According to r²SCAN, the Σ7 (321)[-111] symmetric tilt grain boundary in fcc Cu has a closest Cu-Cu approach of 2.31 angstrom.